[PET-OMat-S (machine-learned potential)] PbGeSiN4 (Imma) (remark: without LO-TO splitting): top optical phonon = 744 cm-1
[PBEsol+D3] K2NaAuO (P4/mmm, tetragonal): lowest optical phonon at the zone centre (negative if imaginary) = 46.19 cm⁻¹
[DFT (PBEsol)] PbGe2F6 (C2/m): energy of formation = -2.15 eV/atom
[r2SCAN meta-GGA] Cs2TlCl5 (I4mm, tetragonal): mean electron mass = 0.70 m_e